When the etch step (*O)2SiCl2 + Cl2(g) → (*O)SiCl3 + *OCl (Cl2 breaking the Si-O back bond) on hydroxylated α-quartz SiO2(0001) (9.7 geminal silanols/nm²) (cell area 1.44 nm²) is calculated with transition-state theory on r2SCAN+rVV10 (remark: this method missed its lab check on barriers; a lower path may exist), the log10 of the forward rate per vacant site (s⁻¹) from the gas at a reactant partial pressure of 1 Torr and 25 °C is -38.2, the log10 of the forward rate per vacant site (s⁻¹) from the gas at a reactant partial pressure of 1 Torr and 250 °C is -21.1, the log10 of the forward rate per vacant site (s⁻¹) from the gas at a reactant partial pressure of 1 Torr and 600 °C is -11.8, the log10 of the rate constant in s⁻¹ for passage from the adsorbed state through the TS at 25 °C is -33.1, the log10 of the rate constant in s⁻¹ for passage from the adsorbed state through the TS at 250 °C is -14.1 and the log10 of the rate constant in s⁻¹ for passage from the adsorbed state through the TS at 600 °C is -4.0.

We ran HSE06 at r2SCAN's lattice on a complex of a Si-on-C antisite and a vanadium-on-Si substitution in 4H-carborundum (4H polytype, charge +2, Cs symmetry, local vibrational mode: the highest of 5, mainly a stretch of C-Si) (remark: may lie within the host's longitudinal optical band) and found that its harm. freq. is 1001 cm⁻¹.

We ran DD-PBE0 on a peroxo species hosting self-trapped holes (charge state +2) in the amorphous phase of InGaZnO4 (on atoms within a few Å of an O site at the VBM, initial O–Zn bond lengths 1.89, 1.98, 2.00 and 2.00 Å) (remark: a learned potential made the glass; not checked against measurements, and a related check on crystals missed; a single hole may be bound too weakly; one site in one model) and found that its defect correlation energy U_eff is -0.97 eV.

We ran PBEsol on rescaled r2SCAN geometries on an extra N atom in amorphous TaN (mean over cells, without zero-point energy) (remark: not checked against measurements; the glass itself settled at a site, which makes this unsure; a most stable site has a host atom moved to another place, and a lower one may have been missed; exchange with the host's own atoms wasn't searched, and may be easier; for H in metallic glasses such barriers are mostly above the measured ones; a learned potential made the glass) and found that its diffusion energy barrier is 3.24 eV.